crystal; case; functional; Ga-P Wiberg bond order (bond to the leaving group); intrinsic atomic orbital charge on the central Ga [e]; intrinsic atomic orbital charge on the leaving P [e]
TS2 of HO2⁻-mediated oxidation of the Ga-P bond in the Ga(OH)2(H2O)-PH2 cluster (GaP model) in aqueous solution; "3 further explicit waters, etchant at 1 mol/L, multistep oxidation; at this point: Ga-P breaks and 2 H transfers"; ωB97M-V/SMD//B3LYP-D4; 0.49; 1.15; 0.77